Simulation summary

Q: What does DFT (LDA) give for the (11-20) surface of SnSi2Ge3 in P3m1 (4.1 Å film, hydrogen-capped)?
A: The VBM depth below vacuum is 5.09 eV.

Q: What does DFT-PBEsol give for a (11-20) slab of hexagonal NbMoAs2 in P-6m2, No. 187 (6.3 Å film)?
A: The average nearest-neighbour interatomic distance is 2.440 Å, the slab thickness between the outermost nuclei is 5.216 Å and the closest atom–atom distance is 2.318 Å.